DFT results

1. InP (110) surface, bare before adsorption, with 12.2 × 10¹⁴ Br atoms/cm² adsorbed, in-plane supercell area: 1.47 nm2: r2SCAN+rVV10 (remark: a rebuilt layer, which a real surface needn't reach; from a provisional projection) mean Br-In ICOHP for added Br bonded to 1 In -5.36 eV, mean Br-In bond order (ICOBI) for added Br bonded to 1 In 0.88